* Cd3Si5Sr4 (space group P63/mmc), spin-orbit: if heavy: DFT (r2SCAN) minimum over directions of the phonon-limited resistivity ρ at room temperature (r2SCAN, with SOC correction if any) 129.51 micro-ohm cm, resistivity anisotropy ρ_max/ρ_min (r2SCAN, with any spin-orbit correction) 2.43, Ziman resistivity ρ_e-ph at T = 77 K (r²SCAN plus SOC correction, if any) 30.47 micro-ohm cm, phonon-limited temperature coefficient of resistivity α (300 K) 0.355 % per K, τ_Drude (300 K, r2SCAN, SOC-corrected where applicable) 7.2 fs, unscreened plasma frequency (r2SCAN, spin-orbit corrected where applicable) 2.05 eV